When SiH2I2(ad) → SiH2I(ad) + I(ad) on RuSi(110) (CsCl prototype, Ru/Si-terminated) with TMM precoverage 2.1 nm⁻² (0.97 nm² cell, tmm: trimethylenemethane) is calculated with optB88-vdW//rev-vdW-DF2 (remark: not checked against measurements; the surface itself rearranges; the layer rearranges into a higher form than its reference, and a lower one may exist; it may split as it lands), the reaction energy at infinite separation of the adsorbed species is -1.50 eV.
When Sc incorporated on the Al sublattice in Mo3Al in Pm-3n, #223 is calculated with r²SCAN (remark: not checked against measurements), the heat of solution of scandium (references: bulk Sc and bulk Al) is 1.86 eV.
We ran HSE06 ΔSCF on r2SCAN+rVV10 geometries on a C atom (in C5H13O2Si; bonded to 3 H and O; one of 2 alike) of the adsorbed product of the step Si-H* + Si(nPr)(OMe)3 → Si-Si(nPr)(OMe)2* + MeOH on H–Si(100)(2×1) with one Si–H bond per dimer atom (surface coverage 0.85 nm⁻²) (remark: not checked against measurements; the product may have lower forms) and found that its core-level C 1s binding-energy shift (relative to C bonded to 3 H and O in gaseous Si(nPr)(OMe)3, a mean over 3 such atoms) is -1.27 eV.
When Ta on Si's site in zinc-blende SiGe in F-43m (an ordered alloy, charge 0, spin 1/2, about D2d symmetry, nucleus: Ge with 3 Si at 2.39 to 2.40 Å and 1 Ta at 2.53 Å, 2.53 Å from the atom with the most spin, mean of 4 alike) is calculated with HSE (remark: the isotropic part lacks core polarization), the a_iso(⁷³Ge) is 14.6 MHz and the b(⁷³Ge) (hyperfine tensor with A∥ = a + 2b) is 0.60 MHz.
When the second transition state in the aqueous oxidation of the Ge-Si bond of Ge(OH)2-Si on an edge of a ten-atom cage cut from silicon and capped with H, as on a (100) face, with Si elsewhere (a cluster model of SiGe) by peracetic acid (3 further explicit waters, etchant at 1 mol/L, multistep oxidation; at this point: Ge-O forms, Ge-Si breaks and O-O breaks) is calculated with B3LYP-D4/C-PCM, the d(Ge–Si) for the bond to the leaving group is 2.574 angstrom, the modulus of the imaginary frequency ωi is 79 cm⁻¹, the length of the forming Ge–O bond is 2.686 angstrom and the ∠(incoming group···central atom–leaving group) is 40 deg.
When the etch step (*Ge)(*GeH)2Ge• + BCl3(g) → (*Ge)(*GeH)2GeCl + BCl2(g) (the dangling bond taking Cl from BCl3) on Ge(110) surface with each topmost Ge atom bonded to one H atom (simulation cell of 1.36 nm²) is calculated with RPBE//r2SCAN+rVV10 (remark: r2SCAN+rVV10 missed its lab check on barriers; semilocal DFT tends to lower or remove radicals' barriers; the product is barely a minimum), the reverse barrier from the adsorbed products is 0.01 eV.
We ran rev-vdW-DF2 on SiH2I adsorbed on Ni-terminated δ-Ni2Si(100) (axes b < a < c) precovered with 5.7 I per nm² (in-plane cell area 1.05 nm²) (remark: an adsorbed state may be short-lived) and found that its net Bader charge of the adsorbate is 0.18 e, its ΔWF on adsorption is -0.21 eV and its ω_max of the adsorbate (harmonic) is 2149 cm⁻¹.
We ran r2SCAN+rVV10 on the etch step *PdF + *F → PdF2(g) (the Pd is an adatom, and takes F from the terrace) on Pd(111) with 1.0 F/nm² on the terrace (surface area of 1.05 nm² per cell) (remark: not checked against measurements; r2SCAN+rVV10's magnetism here may be an artefact; the open-shell product is less sure) and found that its overall reaction energy to the desorbed products is 2.83 eV and its energy of the desorbed gaseous product relative to its adsorbed state is 3.54 eV.